KInTe₂ (I4/mcm, No. 140) by r2SCAN → density 4.82 g/cm³, energy above competing phases -80 meV/atom, cohesive energy 2.84 eV/atom
RbCu₃O₄ (P4/mmm, No. 123) by r2SCAN → density 4.39 g/cm³, energy above competing phases 39 meV/atom, cohesive energy 3.89 eV/atom
Ba₄Cu₃ScO₈ (I4/mmm, No. 139) by r²SCANh → density 5.98 g/cm³
MgCrF6 (R-3) by PBE → density 2.96 g/cm³, energy above competing phases -38 meV/atom, cohesive energy 4.44 eV/atom, states at Fermi level 0.54 per eV per atom
Tb₂HfB₆ (P6/mmm, No. 191) by PBE → density 9.06 g/cm³, energy above competing phases 12 meV/atom, states at Fermi level 0.29 per eV per atom
B2 IrAl (Pm-3m) by PBE → density 13.27 g/cm³, energy above competing phases -293 meV/atom, cohesive energy 6.31 eV/atom, states at Fermi level 0.21 per eV per atom [observed: density 13.709 g/cm³ (X-ray)]
orthorhombic NaTaO3 (Pnma) by r2SCAN → density 7.15 g/cm³, energy above competing phases -98 meV/atom, cohesive energy 6.41 eV/atom [observed: density 7.119 g/cm³ (perovskite type, X-ray cell volume)]
NiMnO3 (R3c) by r²SCAN+U → density 5.72 g/cm³
Fe₂(NH₃)₂S₃ (R32, No. 155) by r2SCAN → density 2.08 g/cm³, energy above competing phases 13 meV/atom, cohesive energy 3.63 eV/atom
magnesium hexafluorosilicate (MgSiF₆) (I4/m, No. 87) by r2SCAN → density 2.90 g/cm³, energy above competing phases 6 meV/atom, cohesive energy 5.06 eV/atom
Co₃FeO₆ (R3, No. 146) by PBE → density 6.27 g/cm³, cohesive energy 4.95 eV/atom
CaBe2Ge2-type LaPt₂Ge₂, ISPIN = 1 by r2SCAN → density 11.50 g/cm³, cohesive energy 5.64 eV/atom, states at Fermi level 0.531 per eV per atom
Li₂Mn₃Te₄ (I-42m, No. 121) by r²SCAN+rVV10 → density 4.51 g/cm³, energy above competing phases 87 meV/atom, cohesive energy 3.31 eV/atom
CoTi₃S₆ (R-3, No. 148) by r2SCAN → density 3.82 g/cm³, energy above competing phases -5 meV/atom, cohesive energy 5.06 eV/atom, states at Fermi level 0.39 per eV per atom
delta-vanadium nitride by PBE → density 6.18 g/cm³, energy above competing phases 196 meV/atom, cohesive energy 6.30 eV/atom, states at Fermi level 0.87 per eV per atom [observed: density 6.04 g/cm³ (cubic), cohesive energy 293 kcal/mol]
Zr2Cu6P5 (R-3m) by r2SCAN → density 6.12 g/cm³, energy above competing phases 44 meV/atom, cohesive energy 4.56 eV/atom, states at Fermi level 0.32 per eV per atom
Ca₆La₃C (R-3m, No. 166) by PBE → density 3.01 g/cm³, energy above competing phases 24 meV/atom, cohesive energy 3.21 eV/atom, states at Fermi level 1.13 per eV per atom
Cd₂FeO₄ (Pbam, No. 55) by r²SCAN+U → density 7.00 g/cm³, energy above competing phases 65 meV/atom, states at Fermi level 0.15 per eV per atom
CaMgTe₂ (I-42d, No. 122) by r²SCAN+rVV10 → density 3.48 g/cm³, cohesive energy 3.56 eV/atom
cobalt(III) chloride (CoCl₃) (R-3, No. 148) by r²SCAN+U → density 3.20 g/cm³, energy above competing phases 94 meV/atom
Cu₂MgSiS₄ (I-4, No. 82) by r2SCAN → density 3.43 g/cm³, cohesive energy 4.08 eV/atom [observed: Cu2MgSiS4 (orthorhombic, Pmn21): density 3.392 g/cm³ (from X-ray cell)]
orthorhombic YFeO3 (Pnma) by r²SCAN+U → density 5.67 g/cm³ [observed: density 5.667 g/cm³ (perovskite, from unit-cell volume)]
CaUO3 (Pnma) by r²SCAN+rVV10 → density 7.34 g/cm³, cohesive energy 6.79 eV/atom [observed: CaUO3 (perovskite type): density 7.57 g/cm³ (X-ray cell volume)]
Ba2CoTaO6 (P4/mbm) by r²SCAN+U → density 7.52 g/cm³, energy above competing phases 13 meV/atom
Fe₃VO₆ (R3, No. 146) by r2SCAN → density 5.24 g/cm³, energy above competing phases 14 meV/atom, cohesive energy 5.50 eV/atom
Rb₃BiF₆ (R-3, No. 148) by r2SCAN → density 4.06 g/cm³, energy above competing phases 19 meV/atom, cohesive energy 3.80 eV/atom
RbAuBr₂ (I-42m, No. 121) by r²SCAN+rVV10 → density 5.58 g/cm³, energy above competing phases 43 meV/atom, cohesive energy 2.96 eV/atom
Ti₃Ge (I-4, No. 82) by r2SCAN → density 5.37 g/cm³, energy above competing phases 14 meV/atom, cohesive energy 4.97 eV/atom, states at Fermi level 0.99 per eV per atom
Ba₂DyGaS₅ (Cmc2₁, No. 36) by PBE → density 4.59 g/cm³, energy above competing phases 11 meV/atom
BeGa2S4 (I-42m) by r2SCAN → density 3.40 g/cm³, energy above competing phases -16 meV/atom, cohesive energy 3.99 eV/atom
KAlTe₂ (I4/mcm, No. 140) by r²SCAN+rVV10 → density 4.21 g/cm³, energy above competing phases -85 meV/atom, cohesive energy 3.37 eV/atom
CsPbAs (R3m, No. 160) by r²SCAN+rVV10 → density 6.22 g/cm³, energy above competing phases 18 meV/atom, cohesive energy 2.79 eV/atom